First-principles data

1. m-hafnium oxide, niobium–nitrogen defect pair (Nb(Hf)–N(O)), charge -1, spin 1/2, on the O site with 4 Hf at a mean 2.20 Å, about C1 symmetry, nucleus: Nb with 6 O at 2.05 to 2.26 Å and 1 N at 2.12 Å, part of the defect and with the most spin: r²SCAN on HSE06 geometries (remark: transition-metal guests' couplings missed their lab check; much of the isotropic part may be the PAW potential's error; the PAW potential put a test molecule's isotropic part far off; the orbital term is left out, and may be large; in a test radical the isotropic part was over 25% off the all-electron value) ⁹³Nb Fermi contact hyperfine coupling a_iso -278 MHz
2. monoclinic ZrO2 (space group P21/c), Nb on Zr's site next to Sr on Zr's site, charge 0, spin 1/2, about C1 symmetry, nucleus: Nb with 7 O at 1.83 to 2.30 Å, part of the defect, 3.92 Å from the atom with the most spin: r²SCAN on HSE06 geometries (remark: transition-metal guests' couplings missed their lab check; this charge is never the stable one; in a test radical the isotropic part was over 25% off the all-electron value) ⁹³Nb Fermi contact hyperfine coupling a_iso -0.37 MHz, dipolar ⁹³Nb hyperfine coupling T (A∥ = A_iso + 2T) 0.22 MHz